MnSn2 [I4/mcm, no. 140] / DFT (PBEsol) / magnetic moment per atom 0.66 μB per atom
RhCoCuNi [Cm, no. 8] / AM05 / magnetic moment per atom 0.80 μB per atom
NdNiAuSi3 [P-6m2] / DFT (PBE) / mass per unit volume 7.907 g/cc / mean nearest-neighbour distance 2.600 Å / lattice parameter a 5.420 Å / cell parameter along the c axis 3.997 Å / mean bond length between the Ni site and its 6 nearest neighbours 2.464 Å
CdZnO2 [P3m1], +1.5% biaxial strain in the (0001) plane, other dimensions held / DFT (PBE) / strain-induced change in total energy 3.946 meV atom⁻¹ / mean in-plane normal stress in the tension-positive convention 3.021 GPa
1T-WS2, under an applied pressure of 1 GPa / rev-vdW-DF2 / mean density of states in a window of roughly ±0.2 eV centred on E_F 0.376 states/eV per atom / mean Fermi velocity ⟨v_F⟩ 4.479 10⁵ m/s / enthalpy relative to the trigonal prismatic 2H phase 289.7 meV atom⁻¹
NaGeN [P63mc, no. 186] / DFT (PBE) / calculated electronic band gap 1.51 eV
Na6ZnGe2 [C2/m, no. 12] / DFT (PBEsol) / atomic volume 24.7 A^3/atom
WFe2B3 [C2/m, no. 12] / DFT (r2SCAN) (remark: doubtful: it includes the strain energy of another functional's geometry) / total-energy difference E − E(ordered Amm2) 11.24 meV atom⁻¹
ordered Sn0.75Si0.25 [P-4m2, no. 115], -4.5% biaxial strain parallel to (100) / DFT (PBE) / strain-induced change in total energy 37.23 meV atom⁻¹ / mean in-plane normal stress in the tension-positive convention -4.178 GPa
MgZnO2 [P-4m2] / DFT (PBEsol) / C33 148.3 GPa / C44 70.48 GPa / VRH Poisson's ratio 0.356 / longitudinal wave speed c_L in a polycrystal 6.661 km/s / S-wave velocity of the polycrystalline material 3.152 km/s / Θ_D (elastic) 463.2 K
SiGe [P63/mmc] / DFT (PBEsol) / incompressibility 83 GPa
Pb3ZnS2Se2 [I4/mmm] / DFT (PBE) / calculated minimum direct energy gap 0.290 eV